DFT (r2SCAN) gives the (11-20) surface plane of hexagonal niobium zinc tin carbide (Nb4ZnSnC2) [P-6m2] (4.8 Å thick layer) a density of states N(E) averaged over approximately E_F ± 0.2 eV of 0.476 states/eV per atom.